Calculations on BiCu6Ca6SbP4 in P-6, No. 174 with r²SCANh yield a net magnetic moment μ of 0.00 Bohr magnetons per atom.
With r2SCAN, we obtain for RuTa4 in I4/m, No. 87 an average energy of a set of vacancies of 3.20 eV.
Calculations on the (001) surface of Al2FrSbTe2 in P-4m2, No. 115 with r²SCAN+rVV10 yield a semilocal ionisation potential IP = E_vac − EV of 1.78 eV and an electron affinity Eea calculated with a semilocal XC functional of 0.46 eV.
With r2SCAN, we obtain for Al2Cu2SeS3 in C2, No. 5 a B0 of 84 GPa.
With the study of adsorption in HSE06+D4 (starting from r²SCAN+rVV10's structures), we obtain for the (110) surface of SnGa2ZnN4 in Pmn21, No. 31 an energy of adsorption of oxygen from D4-corrected HSE06 of 2.43 eV, an energy of adsorption of sulfur from D4-corrected HSE06 of -0.09 eV and a HSE06+D4 adsorption energy difference (O minus S) of 2.52 eV.
With r2SCAN, we obtain for Sr2Ag5Zn5 in Pmmm an E_form of -0.21 eV per atom.
With r2SCAN, we obtain for MgZnAl2As2Te2 in P-421m a computed band gap of 2.07 eV.
With r2SCAN, we obtain for Ga2TaTi2C2 in R-3m, No. 166 a net magnetic moment μ of 0.00 Bohr magnetons per atom.
With r²SCAN+rVV10, we obtain for Ti3Te2 in I4/mmm, No. 139 a mass per unit volume of 6.01 g/cm³, an energy relative to competing phases of 76 meV atom⁻¹, an E_coh of 4.59 eV per atom and a N(EF) of 0.68 per eV per atom.
Calculations on AlCa3As3 in Pnma, No. 62 with r²SCAN+rVV10 yield an E_form of -1.27 eV per atom.
Calculations on TiPb2O4 in P42/mbc, No. 135 with r²SCAN+U yield a Wulff-averaged surface energy of 0.45 J/m2, a surface area fraction of the dominant form on the equilibrium crystal shape of 35 %, a degree of flatness of the equilibrium particle shape of 1, an elongation ratio of the Wulff shape of 1.58, an ECS sphericity of 0.91 and an E_form (5 nm NP) of -2.126 eV per atom.
Calculations on Pt2Ru3 in P63/mmc, No. 194 with r2SCAN yield a B0 of 301 GPa.